Calculated properties

formula	symmetry	system	theory	remark	result
the aqueous cleavage of the Sn-N bond of Sn(OH)3-NHSn(OH)3 (a cluster model of the oxidised surface of a nitride of Sn) by HCl	-	3 further explicit waters, etchant at 1 mol/L, its parts already together, a path on which the metal first binds the new group	PBE0-D3(BJ)/SMD//B3LYP-D4	this method missed its lab check; the metal has fewer neighbors than in many solids, so may react far more easily than its film; the metal may hold too few waters; ωB97M-V's barriers on metals are below measured ones; forms with a further bridge, which can be much lower, were left out	Gibbs energy barrier at 25 °C (largest rise from the reactants or any minimum reached first) 64.5 kJ/mol; log10 of the Eyring rate per bond in s⁻¹ (25 °C, 1 mol/L of preassociated etchant) 1.5
free-standing GeO₂ in the rutile structure (P42/mnm, (101) slab, thickness = 6 cation layers)	-	2×1 cell, with 2 HF taken up on each face per 46 Å² cell	r2SCAN+rVV10	not checked against measurements	mean bond length of F bound to 1 cation (at the surface) 1.77 Å; mean Bader charge of F bound to 1 cation (at the surface) -0.72 e; mean bond length of O bound to 2 cations (at the surface) 1.80 Å; mean Bader charge of O bound to 2 cations (at the surface) -1.23 e; mean bond length of O bound to 3 cations (at the surface) 1.93 Å; mean Bader charge of O bound to 3 cations (at the surface) -1.28 e
Cu(iPr-amd) adsorbed on Al/Cu-terminated θ-CuAl2(101)	-	iPr-amd: N,N'-diisopropylacetamidinate	rev-vdW-DF2	-	zero-point energy change on adsorption 0.08 eV; net Bader charge on the adsorbate -1.42 e; work function change on adsorption (one adsorbate per 1.88 nm²) -0.77 eV; highest harmonic wavenumber of the adsorbate 3072 cm-1
Si(100)-(2×1):OH,H (one OH and one H per dimer, same-side OH ordering along the row)	-	one impact of a neutral 25 eV Ar atom, incident along the normal, aimed at a point 0.1 Å from the highest Si atom, on a line that passes 0.97 Å from H 2.0 Å above the top and 0.73 Å from O 1.5 Å above the top, slab at 0 K, depths below the host's highest atom, negative above it	r2SCAN molecular dynamics	the total energy wasn't well conserved; one trajectory, not a mean	kinetic energy of the slab (at 354.4 fs) 6.17 eV; kinetic energy of the slab (at 395.7 fs) 5.39 eV
In-Ga-Zn oxide (amorphous, 1:3:6 metal atomic ratio)	-	O atom (bonded to 1 Ga and 2 Zn; 3.03 Å from the defect) at an O vacancy (charge 0; the missing O was bonded to 4 Zn; nearest metals Zn at 1.6 Å, Zn at 1.8 Å, Zn at 1.9 Å, Zn at 2.6 Å and Ga at 3.5 Å)	DFT-r2SCAN	not checked against measurements; a learned potential made the glass; with the core hole its sign may differ	initial-state O 1s binding-energy shift (relative to its element's mean in the defect-free film) 0.08 eV; initial-state O 1s binding-energy shift (relative to the same atom without the defect) 0.18 eV
H-terminated diamond(111)	-	neutral S atom on C's site, 0.88 nm² cell	rev-vdW-DF2//r2SCAN+rVV10	r2SCAN+rVV10 missed its lab check; a carrier lies partly on the slab's underside; its electronic state is in doubt	segregation energy from the eighth atomic layer to the top atomic layer (negative if favourable) -5.61 eV; segregation energy from the eighth atomic layer to the fourth atomic layer (negative if favourable) -0.30 eV; segregation energy from the eighth atomic layer to the top atomic layer, with that site's H gone to the gas as ½ H2 (negative if favourable) -5.96 eV
single Fe atom on free-standing monolayer 1H-MoSe₂ with a V_MoSe3 vacancy complex (one Mo and three neighbouring Se, cut from the upper face)	-	where it lands from above, in a periodic sheet of 77 atoms	r2SCAN+rVV10	-	highest filled level relative to the vacuum (on the atom's side) -5.20 eV; lowest empty level relative to the vacuum (on the atom's side) -4.65 eV
zinc-blende boron arsenide	-	substitutional Na on the B site (Na_{B}), charge -2, Na relaxed off the site, like an interstitial beside a vacancy, no free-carrier scattering	HSE06 (partly with r2SCAN force constants) + T-matrix and Boltzmann transport	the same calculation in r2SCAN missed its lab check on dopants that give free carriers; rough, as it's largely extrapolated to long waves; from a small supercell, whose images affect the defect strongly; rough, as a distortion around the defect is nearly unstable	lattice thermal conductivity at 300 K (1e21 defects/cm³) 32.0 W/(m K)
zinc-blende GaP	F-43m	Mg on Ga's site next to Zn on Ga's site, charge -1, spin 1/2, about Cs symmetry, nucleus: Mg with 4 P at 2.45 to 2.52 Å, part of the defect, 2.52 Å from the atom with the most spin	DD-PBE0 on HSE06 geometries	probably depends on the cell's size; the isotropic part lacks core polarization	isotropic ²⁵Mg hyperfine coupling a 1.40 MHz; axial ²⁵Mg hyperfine coupling b (A∥ = a + 2b) -1.08 MHz
lone Au adatom at a square-microfaceted A step on Ti(0001)	-	-	transition-state theory on RPBE with PBEsol's prefactor	the same calculation in r2SCAN+rVV10 missed its lab check on barriers	rate per path of hopping on the terrace (25 °C) 2.3e+10 s⁻¹; rate per path of hopping on the terrace (100 °C) 5.3e+10 s⁻¹
amorphous Al₂SiO₅ network	-	reaction Si-O + HCl → Si-Cl + H-O of one molecule with one Si-O bond, lowest found in a search over such bonds	r2SCAN on r2SCAN+rVV10 geometries	barely checked against measurements; a learned potential made the glass; probably about 0.2 eV too low, to judge by coupled cluster on molecules; the search is unsure in glasses with a metal; the molecule may have easier ways to react; the attacked bond doesn't fully break; includes a lasting rearrangement of the glass	transition-state energy (relative to the free gas and the empty glass) 1.19 eV
reaction Ni(PF3)* → Ni* + PF3* on Ni-terminated δ-Ni2Si(100) (axes b < a < c) precovered with 8.6 SiCl per nm²	-	1.05 nm² cell	rev-vdW-DF2	this method puts whole depositions too far uphill; the layer rearranges into a higher form than its reference, and a lower one may exist; the layer rearranges into a lower form than its reference; the layer has a lower arrangement that the search missed	reaction energy (each species adsorbed separately) -0.37 eV
Ge(111):H with one H on every top-layer Ge atom, plus 3.2 adsorbed H per nm²	-	1.25 nm² cell	r2SCAN+rVV10	a rebuilt layer, which a real surface needn't reach; this method missed its lab check on level shifts	shift of the vacuum level from the unmodified surface (against the potential deep in the slab) -0.02 eV
h-boron nitride	-	vacancy–N defect pair (V_{B}–N_{B}), at the measured lattice, charge +1, spin 1, about C2v symmetry, nucleus: B with 3 N at 1.43 to 1.46 Å, 2.37 Å from the atom with the most spin, mean of 2 alike	r2SCAN on HSE06 geometries	-	quadrupole coupling eQVzz/h of ¹¹B 3.44 MHz; net spin on the atom (in its Voronoi cell) 0.042 electrons
gaseous NiH(dmamp)	-	name: (1-dimethylamino-2-methyl-2-propoxo)hydridonickel	binary-encounter-Bethe (BEB) theory on G0W0 levels//ωB97X-D3(BJ)	not checked against measurements	total electron-impact ionization cross section at 70 eV 23.9 Å²; total electron-impact ionization cross section at 100 eV 24.0 Å²; total electron-impact ionization cross section at 200 eV 20.2 Å²; total electron-impact ionization cross section at 500 eV 12.6 Å²; total electron-impact ionization cross section at 1000 eV 7.83 Å²
bare GaN(10-10)	-	ordered monolayer of the thiol C12H10S (R-SH → RS* + H*, R = biphenyl-4-yl, H* on a surface anion), 3.04 molecules per nm², 1 per cell	rev-vdW-DF2	not checked against measurements	reaction energy per molecule (from the uncoated surface and the gas, negative if favourable) -3.39 eV; reaction energy per area (from the uncoated surface and the gas, negative if favourable) -10.3 eV/nm²
cubic trimolybdenum silicide	Pm3̄n	Ga diffusing by the vacancy mechanism, on Mo's site, paired with a vacancy of Mo	DFT-r2SCAN	-	Bader charge of Ga (in the lowest state) 0.19 e; magnetic moment of Ga (in the lowest state) 0 μB; relaxation volume (in the lowest state) -5.1 Å³; shortest Ga-Si distance (in the lowest state) 2.62 Å; shortest Ga-Mo distance (in the lowest state) 2.79 Å
hexagonal ruthenium metal	P6₃/mmc	atomic boron adsorbed on the (0001) surface, unreconstructed, with the B step (close-packed, with a triangular microfacet), on the vicinal (01-19) surface with terraces 10.5 Å wide on average, between A and B steps in turn, one B per 8.1 Å of step, with B at the step, in an hcp hollow, bonded to 1 Ru of the step's foot and 2 Ru of the terrace	r2SCAN+rVV10 on rescaled PBEsol geometries	not checked against measurements	energy relative to its best terrace site -0.16 eV
θ-aluminium oxide	-	O monovacancy (V_{O}), on the O site with 3 Al neighbours at a mean 1.79 Å, net spin 0 μB at charge 0 and 1 μB at charge -1	DD-r2SCAN	such barriers missed their lab check, and real ones can be far lower	classical capture barrier from the configuration-coordinate curves (electron capture at charge 0) 0.03 eV; Marcus capture barrier (electron capture at charge 0) 0.03 eV
(001)-oriented ferroelectric PbTiO₃ film (P4mm) sandwiched between short-circuited nickel-terminated NiAl(001) electrodes	-	16 cation planes thick, ending in TiO2 below and PbO above, CsCl-type NiAl strained to fit the film, abrupt single-domain model, polarized away from the top interface, at the interface that the polarization points toward	r2SCAN+rVV10	not checked against measurements	areal density of contacts from the film's Ti to the electrode's Al 6.6 per nm²; shortest length of contacts from the film's Ti to the electrode's Al 3.21 Å; mean length of contacts from the film's Ti to the electrode's Al 3.21 Å
rock-salt magnesia	-	substitutional Bi on the Mg site (Bi_{Mg}), charge +1	r2SCAN + T-matrix	not checked against measurements; the defect's scattering is probably a little low; a charged defect's resonance can depend on the cell's size	lowest resonant phonon-scattering frequency (sharp or broad, from the scattering phase shifts) 3.3 THz
P21/c-phase Hf₀.₅Zr₀.₅O₂ with 12.5% of cation sites Gd, 6.25% of cation sites Si and 3.12% of O sites vacant to compensate charge	-	stress-free, one quasi-random Hf13Zr13Gd4Si2O62 cell	r2SCAN+rVV10	not checked against measurements	Hill bulk modulus 150 GPa; Hill shear modulus 81 GPa
alpha-quartz silicon dioxide	-	Mg–F defect pair (Mg_{Si}–F_{O}), in its lowest form at each charge	HSEsol	the supercell may bias an open shell's anisotropy; not checked against measurements	slope of the formation energy with tensile biaxial strain in the (001) plane (charge 0) -51 meV/%; slope of the formation energy with tensile strain under uniaxial stress along [100] (charge 0, minimum over orientations) -32 meV/%; slope of the formation energy with tensile strain under uniaxial stress along [100] (charge 0, maximum over orientations) -5 meV/%
fcc Rh Σ9 (221)[11̄0] symmetrical tilt grain boundary containing Mo	-	substituting for Rh, 4.62 solute atoms per nm²	LAK + Landauer transport	the same calculation in r2SCAN missed its lab check on pure metals' clean boundaries; may not be converged	specific resistance added to the clean boundary's 0.205 fΩ m²; specific resistance 0.602 fΩ m²; mean electron reflection probability 57.8 %; Landauer conductance per area 0.9610 ×10¹⁵ S/m²